AMSET without the carriers' screening of phonons (r²SCAN's bands fitted to HSE06's, with spin-orbit coupling) gives Cu2HgSiS4 [Pmn21] a hole mobility at p = 10¹⁹ cm⁻³ and 300 K (AMSET) of 12 cm² V⁻¹ s⁻¹.

r²SCAN's bands fitted to HSE06's (with spin-orbit coupling) gives Cs2TiI6 [Fm-3m] a HSE06+SOC band gap of the bands used (negative for band overlap) of 1.61 eV.

r²SCAN predicts that neptunium antimonide [P4/mmm, No. 123] has a net spin moment of 2.21 μ_B/atom.

r²SCAN+rVV10, from the optical spectrum predicts that Nb2Se [P4/nmm] has a Drude plasma energy ħω_p of 2.97 eV.

AMSET without the carriers' screening of phonons (r²SCAN's bands fitted to HSE06's, with spin-orbit coupling) predicts that SrGa<sub>4</sub>Se<sub>7</sub> [Pc, No. 7] (temperature: 900, bands: hse06, carriers: holes, doping: 19) has a p-type carrier mobility at 900 K computed with AMSET of 1 cm² V⁻¹ s⁻¹, an AMSET-calculated p-type mobility at 900 K along the axis with the second-highest mobility of 0.0 cm² V⁻¹ s⁻¹, a polar optical phonon (POP) fraction of intrinsic hole scattering at 900 K of 96 %, a hole POP scattering rate at 900 K (undoped crystal) of 787.3 per ps, a hole mobility at p = 10¹⁹ cm⁻³ and 900 K (AMSET) of 1 cm² V⁻¹ s⁻¹ and an AMSET-predicted p-type electrical conductivity at a carrier density of 10¹⁹ cm⁻³ and T = 900 K of 1 S/cm.

r²SCAN+rVV10 predicts that chalcopyrite silver gallium selenide [I-42d, No. 122] has a r2SCAN-BTE phonon thermal conductivity at room temperature, maximised over all directions of 0.70 W/m·K.

r²SCANh gives Cu2MgGeTe4 [I-42m] a net spin moment of 0.00 μ_B/atom.

r²SCAN with independent particles and HSE06's gap, at 589 nm predicts that Ba<sub>2</sub>SeO<sub>5</sub> [I4mm, No. 107] has a refractive-index anisotropy Δn at 589 nm (when below the direct energy gap) of 0.062 and a n at 589 nm (for ħω < direct E<sub>g</sub>) of 1.82.

r²SCAN gives Nb<sub>3</sub>Ni [Pm-3n, No. 223] a B<sub>0</sub> of 192 GPa.

r²SCAN predicts that Sr<sub>3</sub>Pt<sub>2</sub>Sn<sub>2</sub> [Pbcm, No. 57] has a ratio of the two largest principal plasma energies (smaller/larger) of 0.60, a solar absorptance of a flat surface of 50 %, a visible light transmittance of a film 10 nm thick of 34 %, a localized surface plasmon resonance quality factor −ε<sub>1</sub>/ε<sub>2</sub> at 633 nm of 0.00, a spectral reflectance at 633 nm of 50 % and a 633 nm reflectivity contrast between light polarizations of 18 points.

r²SCAN predicts that silver(III) oxide [Fdd2, No. 43] has an electronic contribution to the dielectric constant from r2SCAN of 11.36.

r²SCAN gives MnFe<sub>4</sub> [Fmmm, No. 69] a net spin moment of 0.00 μ_B/atom.

HSE06 gives SmAsTe [Pnma] (remark: 4f levels left out) a calculated E<sub>g</sub>^dir of 0.52 eV.

HSE06 predicts that Ca<sub>2</sub>Ti<sub>3</sub>O<sub>8</sub> [C2/m, No. 12] has a formation energy per atom of -3.27 eV per atom.

r²SCAN+U gives BiCu<sub>3</sub>Co<sub>4</sub>O<sub>12</sub> [Im-3, No. 204] a net spin moment of 0.00 μ_B/atom.

PBEsol gives the dicopper antimonide(001) surface [P4/nmm, No. 129] a workfunction of 4.50 eV.